We ran PET-OMat-S (machine-learned potential) on intermetallic InFeIr2 [Fm-3m, #225] and found that its cell volume per atom is 15.5 Å³ per atom. When zirconium chromium arsenide (Zr6CrAs2) [P-62m, #189] is calculated with MS-PBEl, the cell volume per atom is 19.5 Å³ per atom. We ran mBEEF on BeHg2SSe2 [Cmc2_1, #36] and found that its cell volume per atom is 23.4 Å³ per atom. We ran DFT (r2SCAN) on LaPd2Al2 [P4/nmm] and found that its cell volume per atom is 19.7 Å³ per atom. When intermetallic NiCu2 [Cmcm, #63] is calculated with AM05, the cell volume per atom is 11.0 Å³ per atom. When Sr2Fe2BiSbN [Cm, #8] is calculated with PET-OMat-S (machine-learned potential), the cell volume per atom is 22.5 Å³ per atom. We ran hybrid DFT (HSE06) on D022-type trinickel aluminide and found that its cell volume per atom is 11.0 Å³ per atom. We ran DFT (r2SCAN) on NbSb6O12 [R-3, #148] and found that its cell volume per atom is 15.8 Å³ per atom. When SnCdS2 [P-3m1] is calculated with B1WC, the cell volume per atom is 22.0 Å³ per atom. We ran PET-MAD-S 1.6 (machine-learned potential) on magnesium cadmium zinc selenide (MgCd4Zn3Se8) [P3m1, #156] and found that its cell volume per atom is 26.2 Å³ per atom. We ran DFT (r2SCAN) on silver lead arsenide (AgPb2As3) [Cc, #9] and found that its cell volume per atom is 29.8 Å³ per atom. We ran DFT (r2SCAN) on zirconium titanium oxide (Zr3TiO8) [I-42m, #121] ((001)-plane biaxial strain: -0.8%) and found that its cell volume per atom is 11.0 Å³ per atom.